## silicon in Fd-3m, no. 227, boron interstitial at the Lomer edge dislocation, Burgers vector 1/2⟨110⟩, line along ⟨110⟩, glide plane (001), core structure: 5/7 ring, one defect per 15.4 Å of line
r²SCAN results
remark: the crystal between the cell's cores is strongly sheared
nearest-neighbor distance of B at the dislocation core, charge state -1: 1.93 Å
q_Löwdin(B) at the dislocation core, defect charge q = -1: -0.83 e
distance of the lowest-energy site from the dislocation core centre, charge state -1: 5.5 Å
excess Voronoi cell volume in the defect-free core at its preferred segregation site (charge state -1): 1.4 %

## tungsten in Im-3m, no. 229, B interstitial at the 1/2⟨111⟩ 71° mixed dislocation, Burgers vector b = 1/2⟨111⟩, ξ = ⟨111⟩, glide on (110), linear defect density of 1 per 8.2 Å
PBEsol results
shortest interatomic distance to B in the bulk crystal: 1.97 Å
net charge on the boron atom from Löwdin population analysis, in the bulk: -0.84 e

## SiC in P63mc, B on Si's site at the Si core of the basal 30° Shockley partial, 4H polytype, Burgers vector 1/3⟨1-100⟩, line along ⟨11-20⟩, glide plane (0001), core structure: glide set, with its core atoms paired along the line, one defect per 12.3 Å of line
r²SCAN results
d<sub>min</sub>(B–X) in bulk, X = any neighboring atom, charge state -1: 1.76 Å
Löwdin charge of B in the bulk, charge state -1: 0.10 e

## aluminum in Fm-3m, no. 225, B_i at the 1/2⟨110⟩ 60° dislocation, Burgers vector b = 1/2⟨110⟩, ξ = ⟨110⟩, glide on (111), linear defect density of 1 per 8.5 Å
PBEsol results
shortest interatomic distance to B at the core: 2.18 Å
Löwdin Q(B), core site: -0.83 e
distance from the dislocation core center to the most stable site: 1.5 Å
percentage excess in Voronoi volume at its preferred site in the pristine core: 2.8 %